DFT results

We ran r²SCAN on Yb$_2$Cr$_2$C$_3$ in No. 12 (remark: the magnetic order is undecided) and found that its net spin moment is 0.00 Bohr magnetons per atom.
We ran r²SCAN on thorium brannerite (ThTi$_2$O$_6$) and found that its net spin moment is 0.00 Bohr magnetons per atom.
When SrY$_2$O$_4$ in No. 63 is calculated with r²SCAN, the net spin moment is 0.00 Bohr magnetons per atom.
We ran r²SCAN on AgCd$_2$BS$_4$ in No. 31 and found that its net spin moment is 0.00 Bohr magnetons per atom.